Simulation summary

## InBP₂ in P3m1, Fe dopant on an In site (site 1 of 2), 1 in 8
WC results
remark: doubtful: it includes the strain energy of another functional's geometry
substitution energy: -2.0 eV